Calculated properties

According to rev-vdW-DF2, the reaction Mo(NH2)(CO)* → Mo(CO)* + NH2* on Mo/N-terminated β-Mo2N(001) (remark: this method missed its lab check) has an activation barrier from the adsorbed reactant of 1.03 eV.
According to LAK on r²SCAN geometries, a Ga atom (bonded to 4 O at 1.84 to 1.86 Å) in amorphous oxide with a metal composition of In:Ga:Zn = 2:3:1 (pristine, quenched model 1) (remark: such values missed their lab check; a learned potential made the glass) has a quadrupole coupling C_Q of ⁷¹Ga of -7.5 MHz.
According to B2GP-PLYP-D3(BJ)//ωB97X-D3(BJ), the reaction GeF3(NH2)(g) + e⁻ → GeF3(g) + NH2⁻(g) (remark: not checked against measurements) has a thermochemical threshold energy at 0 K of 3.22 eV.
At the a mean-field microkinetic model on r²SCAN+rVV10//rev-vdW-DF2 (worse than guessing on published processes) level, a Ti(C6H6)2/purge/SiHCl3/purge/H2/purge thermal ALD cycle for TiSi2 on C54-TiSi2(111) (Si-terminated) (doses: 10 Pa for 2 s then 100 Pa for 10 s then 100 Pa for 10 s, with 5 s purges) (remark: this model missed its lab check; the model has no sink for the precursor's carbon, so any that stays limits growth; saturation is unsure, as dense layers rebuild the surface; etching, with solid SiC favoured; that may be false, as this functional puts deposition too far uphill) shows a net Si growth per cycle (300 °C) of -0.69 atoms/nm² and a net Ti growth per cycle (300 °C) of -0.35 atoms/nm².
At the LAK on r²SCAN geometries level, an O atom (bonded to 3 In and 1 Zn; 3.19 Å from the defect) at interstitial H (charge -1; as a hydroxyl; nearest metals Zn at 2.4 Å, Zn at 2.4 Å, Zn at 2.4 Å, Zn at 2.9 Å and Zn at 3.0 Å) in InGaZnO4 (amorphous) (remark: such values missed their lab check; a learned potential made the glass; metals trap two of the electrons, and in HSE06 such forms are almost never as stable as charge +1; includes a lasting rearrangement of the glass; the sign means little, as η is near 1) shows a quadrupole coupling C_Q of ¹⁷O of 2.73 MHz.
At the scalar-relativistic r²SCAN level, an isolated system of one neutral aluminum atom and one neutral lanthanum atom (lowest state found, E(AB) − E(A) − E(B)) (remark: not checked against measurements; r2SCAN's free La atom has a configuration that isn't the lowest in CCSD(T)) shows an interaction energy (0.9 Å apart) of 192.5 eV, an interaction energy (1 Å apart) of 133.8 eV, an interaction energy (1.1 Å apart) of 95.49 eV, an interaction energy (1.2 Å apart) of 67.95 eV, an interaction energy (1.3 Å apart) of 47.13 eV and an interaction energy (1.4 Å apart) of 31.79 eV.
At the RPBE level, the Rh-Rh contact between fcc (111) faces with interfacial F at 3.6 at/nm² (stacking from bottom to top, close-packed rows parallel, leads aligned) (remark: the same calculation in r2SCAN missed its lab check; an idealized interface) shows a work of separation (at the weakest cut) of 2.10 J/m².
At the r²SCAN-D4//ωB97X-D3(BJ) level, dissociative ionization of gas-phase CrOF by electron impact to give CrF⁺ + O + 2e⁻ (remark: not checked against measurements) shows a thermochemical threshold energy at 0 K of 13.73 eV.